Computed values

formula & system & theory & remark & result \\
\hline
interstitial Si near the interface of SiO2 on Si(001) (model 3) & 5.4 Å into Si from interface 1, 4 Si bonds at q = +2, 4 Si bonds at q = -1 & TASK & one site in one model; a metastable level in HSE06; the defect moves or rebonds away from this site; its depth differs with its charge; the same calculation in HSE06 missed its lab check & transition level above valence band of Si (+1/0) 0.27 eV \\
V_O near the interfaces of a HfO$_2$/SiO$_2$ bilayer on Si(001) & within amorphous SiO$_2$, 0.1 Å from interface 3 (second SiO$_2$/HfO$_2$ boundary), 3 Hf neighbours at the site & DFT-r2SCAN & one site in one model; the same calculation in HSE06 missed its lab check & transition level above valence band of Si (+1/0) 0.15 eV \\
V_O near the interfaces of a ZrO$_2$/SiO$_2$ bilayer on Si(001) & 2.7 Å on the a-SiO$_2$ side of interface 3, the second one between SiO$_2$ and ZrO$_2$, at a site bonded to 1 Si + 1 Zr & DFT-HSE06 & one site in one model; includes a wider rearrangement of the stack; this method missed its lab check & transition level above valence band of Si (+2/+1) 0.37 eV; transition level below conduction band of Si (+2/+1) 0.76 eV; transition level above valence band of amorphous ZrO2 (+2/+1) 3.67 eV; transition level below conduction band of amorphous ZrO2 (+2/+1) 1.40 eV; transition level above valence band of amorphous SiO2 (+2/+1) 4.18 eV; transition level below conduction band of amorphous SiO2 (+2/+1) 3.29 eV \\
B on Si's site with added H near the interface of HfO2 on Si(001) & 8.6 Å into the Si from interface 1, the upper (001) face of Si against HfO2 & HISS & one site in one model; one charge is only metastable; the passivant doesn't stay bonded at the defect; the same calculation in HSE06 missed its lab check & transition level above valence band of Si (-1/-2) 1.91 eV \\
H interstitial close to the Si(111)/Si$_3$N$_4$ interface & 0.9 Å from interface 1 in a-Si$_3$N$_4$, bonded to 1 N for q = +1 and to 1 N for q = -1 & DFT-r2SCAN & one site in one model; a metastable level in HSE06; the H stays a proton, with its electrons on the stack's own atoms; the same calculation in HSE06 missed its lab check & transition level above valence band of Si (0/-1) 0.73 eV \\
V_O near the interfaces of a Hf$_{0.5}$Zr$_{0.5}$O$_2$/SiO$_2$ bilayer on Si(001) & 0.1 Å into the amorphous Hf0.5Zr0.5O2 from interface 2, the first interface of SiO2 with Hf0.5Zr0.5O2, at a site bonded to 1 Si + 2 Zr & TASK & one site in one model; one charge is only metastable; the glass itself may hold the carrier; not converged with the cell's size; the same calculation in HSE06 missed its lab check & transition level above valence band of Si (0/-1) 1.05 eV \\
an N vacancy near the interface of Si2N2O on Si(001) & 0.4 Å into the amorphous Si2N2O from interface 1, at a site bonded to 3 Si & DFT-HSE06 & one site in one model; a metastable level; this method missed its lab check & transition level above valence band of Si (0/-1) 0.99 eV; transition level below conduction band of Si (0/-1) 0.14 eV; transition level above valence band of amorphous Si2N2O (0/-1) 2.51 eV; transition level below conduction band of amorphous Si2N2O (0/-1) 2.50 eV \\
H interstitial close to the Si(001)/Si$_4$O$_5$N$_2$ interface & 8.2 Å into Si from interface 2, 2 Si bonds at q = +1, 1 Si bonds at q = -1 & TASK & one site in one model; a metastable level in HSE06; its depth differs with its charge; the same calculation in HSE06 missed its lab check & transition level above valence band of Si (0/-1) 0.65 eV \\